{"compound": "HfB", "space_group": "Cmcm", "system": "(001) surface, 8.0 Å film", "method": "PBEsol", "work function φ [eV]": 3.42}
{"compound": "Sc2SnN", "system": "(11-20) film, about 10 Å thick (on the ordered crystal's own axes), with Y for the outermost Sc", "method": "HSEsol", "work function φ [eV]": 2.80}
{"compound": "(110) Cu2HfSc3 surface", "space_group": "P4/mmm, no. 123", "system": "t_film = 4.5 Å", "method": "HSE06", "work function φ [eV]": 3.21}
{"compound": "Cu4Pt", "system": "(001)-cut slab, thickness ≈ 7 Å, Fe substituted for the outermost Cu", "method": "HSEsol", "work function φ [eV]": 4.72}